Task: estimate the DFT-r2SCAN result for F bound to the Co vacancy in CoSi2 [Fm-3m, no. 225] (F next to 2 Si).
Answer: shortest F-Si distance 1.85 Å and distance of F from the nearest ideal Co site (a vacated one) 1.00 Å